{"compound": "stannite Cu2CdSiTe4", "system": "temperature: 600, carriers: electrons, doping: 19", "method": "AMSET, without screening, in r2SCAN with spin-orbit coupling", "thermoelectric power from AMSET for 10¹⁹ electrons/cm³ at 600 K [uV/K]": -276}